Simulation summary

## amorphous phase of In-Ga-Zn-O with 4:2:3 cation stoichiometry, O atom (bonded to 1 In, 1 Ga and 2 Zn; 3.78 Å from the defect) at an O vacancy holding two H (charge +2; as one H on metal and a hydroxyl; the missing O was bonded to 3 In and 1 Zn; nearest metals In at 2.0 Å, Zn at 2.1 Å, In at 2.3 Å, In at 2.7 Å and Ga at 3.1 Å)
LAK on r²SCAN geometries results
remark: such values missed their lab check; a learned potential made the glass
quadrupole coupling C_Q of ¹⁷O: 1.58 MHz

## bare Mo(110), H2 adsorbed on a full inhibitor layer of hexafluoroacetylacetone (enol) (bound by Hhfac → C5HO2F6* + ½ H2; 2.6 per nm²), 1.54 nm² cell
transition-state theory on optB88-vdW//r²SCAN+rVV10 results
remark: r2SCAN+rVV10 missed its lab check on layers' densities and losses
Arrhenius activation energy of molecular desorption (250 °C): 0.22 eV
log10 of the rate constant of molecular desorption in s⁻¹ (150 °C): 12.5
log10 of the rate constant of molecular desorption in s⁻¹ (250 °C): 13.0

## I + Os system (two neutral atoms in free space), lowest state found, E_int/Vnn, with Vnn the nuclear repulsion energy
scalar-relativistic r²SCAN results
remark: not checked against measurements
screening function (0.4 Å apart): 0.0594
screening function (0.45 Å apart): 0.0464
screening function (0.5 Å apart): 0.0371
screening function (0.6 Å apart): 0.0247
screening function (0.7 Å apart): 0.0166
screening function (0.8 Å apart): 0.0112

## a 5-layer stack of WS2 in AbA BcB CaC AbA BaB stacking, sites lettered from the bottom, anions in capitals
optB86b-vdW results
remark: not checked against measurements
mean electrostatic potential at layer 2's atoms minus layer 1's (from the bottom): -49.6 mV
mean electrostatic potential at layer 3's atoms minus layer 2's (from the bottom): -57.7 mV
mean electrostatic potential at layer 4's atoms minus layer 3's (from the bottom): -57.9 mV
mean electrostatic potential at layer 5's atoms minus layer 4's (from the bottom): -8.0 mV